Mg2Sc2Pd(110) (I4/mmm), 9.2 Å film by r²SCAN -> surface energy 1.07 J/m²
InAuCuBi(11-20) (P3m1), 4.3 Å film by HSE06 (remark: doubtful: it includes the strain energy of another functional's geometry) -> surface energy 0.66 J/m²